First-principles data

compound	symmetry	case	theory	result
ordered Ga₀.₂₅In₀.₂₅Al₀.₅N	C2/m	-	PET-OMat-S (machine-learned potential)	shear modulus (Hill average) 125.7 GPa; Young's modulus (Hill average) 313.9 GPa; Poisson's ratio (Hill average) 0.249; longitudinal speed of sound in a polycrystal 7.813 km/s; transverse speed of sound in a polycrystal 4.516 km/s; elastic Debye temperature 694.5 K
ordered In₀.₂Al₀.₈P₀.₂Sb₀.₈	R3m	-	MACE-MPA-0 (machine-learned potential)	shear modulus (Hill average) 22.99 GPa; Young's modulus (Hill average) 60.14 GPa; elastic constant C11 85.47 GPa; elastic constant C12 35.67 GPa; elastic constant C13 32.25 GPa; elastic constant C33 99.63 GPa
CaAg₂Ga₃	P6/mmm	-	PET-OMAD-S (machine-learned potential)	shear modulus (Hill average) 32.98 GPa; Young's modulus (Hill average) 85.25 GPa; elastic constant C11 108.4 GPa; elastic constant C12 41.58 GPa; elastic constant C13 44.01 GPa; elastic constant C33 146.7 GPa
YCuS₂	C2/m	in the unit cell of YCuSe₂	PET-OMAD-S (machine-learned potential)	shear modulus (Hill average) 30.30 GPa; Young's modulus (Hill average) 71.06 GPa; Poisson's ratio (Hill average) 0.172; longitudinal speed of sound in a polycrystal 4.353 km/s; transverse speed of sound in a polycrystal 2.738 km/s; elastic Debye temperature 319.1 K